Calculated properties

With HSEsol, we obtain for the (10-10) surface of Cd5ZnTe6 in P31m (20.4 Å film) a calculated energy band gap of 1.87 eV.

With DFT-PBEsol, we obtain for ZnBr₂ in I-42d a calculated energy band gap of 3.20 eV.

With hybrid DFT (HSE06), we obtain for a K₂Li₂HfSe₄(0 1 0) slab in C2/m (4.0 Å film) a calculated energy band gap of 3.47 eV.

With PBEsol+DMFT, we obtain for a TiVO₄(0 0 1) slab in C2/m (6.2 Å film) a calculated energy band gap of 0.86 eV.

Calculations on the (010) surface of CdGa4Bi4S in R3m (8.9 Å film) with hybrid DFT (HSE06) yield a calculated energy band gap of 0.99 eV.

Calculations on ordered Mg₀.₅Cd₀.₅S in Pna2₁ with hybrid DFT (HSE06) yield a calculated energy band gap of 3.33 eV.

With hybrid DFT (HSE06), we obtain for a (10-10) film of NaSrBi (about 7 Å thick (on the ordered crystal's own axes)) a calculated energy band gap of 0.56 eV.

With hybrid DFT (HSE06), we obtain for SrGa₂S₄ in I422 a calculated energy band gap of 3.89 eV. When SrGa2S4 (orthorhombic, Fddd) is measured, the band gap is 4.4 eV.

Calculations on the (110) surface of Al2SiSe in I-42d (8.0 Å film) with hybrid DFT (HSE06) yield a calculated energy band gap of 1.40 eV.

With HISS, we obtain for a Ti₅Ru₃(1 1 0) slab in P4/mmm (6.5 Å film) a calculated energy band gap of 0.00 eV.

Calculations on the (100) surface of LiRaAgAs2 in I-4m2 (6.9 Å film) with hybrid DFT (HSE06) yield a calculated energy band gap of 0.00 eV.

With DFT (r2SCAN), we obtain for Ca₂LaGaN in Cmmm a calculated energy band gap of 0.00 eV.